Calculations on an O vacancy with 2 of its neighboring O swapped for 2 N, near the a-SiO$_2$/a-InGaZnO$_4$ interface (at a depth of 3.3 Å in amorphous InGaZnO$_4$ from interface 1) with HSE06 (remark: one site in one model) yield a net spin polarization N↑ − N↓ in charge state +5 of 1 Bohr magnetons and a maximum Hirshfeld spin moment on a single atom (N), charge state +5 of 0.48 Bohr magnetons.